Computed values

compound	case	theory	remark	C_Q (e²qQ/h) of ⁷¹Ga [MHz]
a-InGaZnO4 (cooling rate 3 K/ps)	Ga atom (bonded to 5 O; 3.95 Å from the defect) at an O vacancy (charge +2; the missing O was bonded to 1 In, 1 Ga and 1 Zn; nearest metals Zn at 2.3 Å, Zn at 2.8 Å, Ga at 3.0 Å, Ga at 3.0 Å and In at 3.2 Å)	HSE06 on r2SCAN geometries	such values missed their lab check; a learned potential made the glass	-12.4